First-principles data

crystal & system & method & remark & quadrupole coupling C_Q of ⁷¹Ga [MHz] \\
\hline
amorphous InGaZnO4 of low density (4.75 g/cm³) & Ga atom (bonded to 4 O; 3.95 Å from the defect) at interstitial H (charge -1; as a hydroxyl; nearest metals Zn at 2.5 Å, Zn at 2.5 Å, Zn at 3.2 Å, Ga at 3.6 Å and In at 3.6 Å) & HSE06 on r²SCAN geometries & such values missed their lab check; a learned potential made the glass; metals trap two of the electrons, and in HSE06 such forms are almost never as stable as charge +1 & 29.8 \\